Computed values

formula	system	functional	remark	result
amorphous InGaZnO4 of low density (4.75 g/cm³)	In atom (bonded to 5 O; 3.86 Å from the defect) at interstitial H (charge -1; as a hydroxyl; nearest metals Ga at 2.3 Å, Zn at 2.4 Å, In at 2.6 Å, Zn at 2.9 Å and In at 3.0 Å)	LAK on r2SCAN geometries	such values missed their lab check, which had only other elements; a learned potential made the glass; metals trap two of the electrons, and in HSE06 such forms are almost never as stable as charge +1; the sign means little, as η is near 1	¹¹⁵In NMR quadrupolar coupling parameter C_Q 190 MHz
sinoite (disilicon dinitride oxide)	point defect V_N, charge -2, spin 1/2, about C1 symmetry, nucleus: Si with 1 O at 1.72 Å, 2 N at 1.88 to 1.98 Å and 2 Si at 2.36 to 2.37 Å, with the most spin	PBEsol on HSE06 geometries	the isotropic part lacks core polarization	²⁹Si isotropic hyperfine coupling constant -395 MHz; axial component b of the ²⁹Si hyperfine tensor (A∥ = a + 2b) -20.8 MHz
clean molybdenum (110) surface	Mo(C6H6)2 adsorbed, slab cell with a surface area of 1.12 nm²	rev-vdW-DF2//r2SCAN+rVV10	this method missed its lab check on desorption; a structure isn't fully relaxed; crowded by its periodic images; the adsorbed molecule has a nearly broken bond	molecular ΔE_ads (negative for binding) -4.00 eV
corundum (aluminium oxide)	Si_Al–V_Al center, charge -1, spin 1/2, about C1 symmetry, nucleus: O with 3 Al at 1.87 to 1.99 Å, with the most spin	PBEsol on HSE06 geometries	-	a_iso(¹⁷O) -25.5 MHz; anisotropic part b of the ¹⁷O hyperfine interaction (A∥ = a_iso + 2b) -85.4 MHz; e²qQ/h for ¹⁷O -7.78 MHz; spin density integrated over the atom's Voronoi cell 0.558 electrons